Computed values

Crystal; Case; Method; Remark; Calculated doped-minus-undoped band gap difference using the host-like band edges [eV]
ZnO:Mo (P6₃mc) with [Mo] = 5.9×10²⁰ cm⁻³ (1.39% of Zn sites); periodic array of neutral dopants, at the undoped r2SCAN lattice, site symmetry 3m, no spin-orbit coupling; TASK on r2SCAN geometries; the same calculation in HSE06 missed its lab check; -0.050